First-principles data

Calculations on a neutral Nb vacancy (site 3 of 5) in Nb14FePt (P4/mmm) (32-atom cell, from the pure elements) with DFT (LDA) (remark: doubtful: it includes the strain energy of another functional's geometry) yield a formation energy of 2.55 eV.